DFT results

- orthorhombic CuBeAl₂GeAs₃S₂ [C222, No. 21]: a search for surface states (r2SCAN) computed surface Eg with a semi-local functional 1.05 eV
- CaMg2AsP [P21/c]: a search for surface states (r2SCAN) computed surface Eg with a semi-local functional 1.72 eV